First-principles data

We ran derived from HSE06 and from an estimate of the branch point (r2SCAN) on MgIn2SnN4 (space group Pmn21, #31) and found that its shifted height of the branch point above the conduction-band bottom is 0.45 eV.

We ran derived from HSE06 and from an estimate of the branch point (r2SCAN) on PbHg4Zn4Sn3O16 (space group P2, #3) and found that its shifted height of the branch point above the conduction-band bottom is 1.260 eV.